Calculated properties

TaNb4N5 [Amm2] / DFT-PBEsol (remark: without LO-TO splitting) / highest phonon wavenumber at q = 0 (without LO–TO splitting) 583 cm-1